Calculated properties

compound; system; method; remark; quadrupole coupling C_Q of ⁷¹Ga [MHz]
amorphous InGaZnO4 (cooled at 270 K/ps); "Ga atom (bonded to 4 O; 3.69 Å from the defect) at interstitial H (charge -1; as H on metal; nearest metals Zn at 1.6 Å, Zn at 1.8 Å, In at 2.7 Å, Zn at 3.2 Å and Zn at 3.6 Å)"; HSE06 on r²SCAN geometries; "such values missed their lab check; a learned potential made the glass; the structure isn't a minimum in HSE06; usually not the lowest form at this charge"; 18.5